Formula, Space group, Case, Method, Remark, Result
Co5CuPt2, "Cmmm, orthorhombic", -, HSE06, -, net moment 1.40 μB/atom
Cd2SnPbPAs3, P1, +2% biaxial strain in the (001) plane, PET-OMat-S (machine-learned potential), -, "energy relative to the unstrained cell 4.142 meV/atom; mean in-plane stress, positive in tension 1.101 GPa"
CoMnV6, "Cmmm, orthorhombic", 10 GPa, r2SCAN, -, volume 11.7 Å³/atom
InMgRbTe2, "Cmme, orthorhombic", -, MS2, -, density of states within about 0.2 eV of the Fermi level 0.152 states/eV per atom
AlMg2Rh, "P63/mmc, hexagonal", -, OFR2, -, volume 17.2 Å³/atom
CuLaPdZn, "R3m, rhombohedral", -1% (0001) biaxial strain, r2SCAN+rVV10, -, volume 19.5 Å³/atom
MgO2Zn, "C2/m, monoclinic", 8 GPa, r2SCAN, -, longest distance from Zn to its first shell of neighbours 2.119 Å; change in volume -3.946 %
AgInSe2, "P42/m, tetragonal", -, PBEsol, doubtful: it relaxed to a cell whose proportions differ from the given one's by over 8%, hole mass (harmonic mean over directions) 0.739 m_e
chalcopyrite-type Sb2SnZn, -, "-3% (110) biaxial strain, out-of-plane dimension fixed", HSE06, -, mean distance to the nearest neighbour 2.637 Å; shortest distance from Sn to its first shell of neighbours 2.768 Å; longest distance from Sn to its first shell of neighbours 2.784 Å
Ge3H3O6Y, "R3m, rhombohedral", -, MACE-MPA-0 (machine-learned potential), -, volume 15.5 Å³/atom
BiCu2In5Ni2, "P3m1, trigonal", -, SevenNet-l3i5 (machine-learned potential), without LO-TO splitting, top optical phonon 170 cm-1
MgHg2STe2, Cm, -, LDA, -, theoretical band gap 0.00 eV